Within LDA, orthorhombic Ta$_{5}$NbCd$_{3}$Ag (space group Amm2, No. 38) (remark: doubtful: it includes the strain energy of another functional's geometry) is found to have a formation energy of 0.15 eV/atom.

Au1 Ca2 N1 (space group R3m) was studied in WC (remark: doubtful: it includes the strain energy of another functional's geometry), where its formation energy equals -0.80 eV/atom.

tetragonal WRu$_{2}$Ni (space group P4/mmm, No. 123) was studied in LDA (remark: doubtful: it includes the strain energy of another functional's geometry), where its formation energy equals -0.03 eV/atom.

monoclinic Ca$_{3}$Zr$_{2}$TiN$_{6}$ (space group C2/m, No. 12) was studied in MACE-MPA-0 (machine-learned potential), where its formation energy equals -1.49 eV/atom.

rhombohedral LaAuPd$_{2}$ (space group R3m, No. 160) was studied in OFR2, where its formation energy equals -0.65 eV/atom.

Within optB86b-vdW, Ti2WAl3 (space group Cmmm) is found to have a formation energy of -0.29 eV/atom.

Within rev-vdW-DF2, KRb3Sr4Bi3As (space group I4mm) (remark: doubtful: it includes the strain energy of another functional's geometry) is found to have a formation energy of -0.73 eV/atom.

tetragonal Cu$_{2}$ZnPbSe$_{4}$ (space group I-42m, No. 121) was studied in HSE06 (remark: doubtful: it includes the strain energy of another functional's geometry), where its formation energy equals -0.42 eV/atom.

cubic PdInSn (space group F-43m, No. 216) was studied in r2SCAN, where its formation energy equals -0.44 eV/atom.

Within PBEsol, CaGe4O9 (space group C2) is found to have a formation energy of -1.96 eV/atom.

rhombohedral UCdNAs (space group R-3m, No. 166) was studied in PET-OMat-S (machine-learned potential), where its formation energy equals -0.78 eV/atom.

V6CO2 (space group P-31m) was studied in LAK (remark: doubtful: it includes the strain energy of another functional's geometry), where its formation energy equals -1.08 eV/atom.

Within r2SCAN+SOC, tetragonal MoPdZn$_{2}$ (space group P4/mmm, No. 123) is found to have a formation energy of -0.17 eV/atom.

SrZrO3 (space group R-3c) was studied in r2SCAN, where its formation energy equals -3.59 eV/atom. As measured, SrZrO3 (Pnma) has a formation enthalpy of -1767.3 kJ/mol (298 K).

rhombohedral NaSr$_{2}$LiCl$_{6}$ (space group R3, No. 146) was studied in vdW-DF2, where its formation energy equals -2.52 eV/atom.

orthorhombic InAl$_{4}$Sb$_{5}$ (space group Imm2, No. 44) was studied in r2SCAN+SOC (remark: doubtful: it includes the strain energy of another functional's geometry), where its formation energy equals -0.26 eV/atom.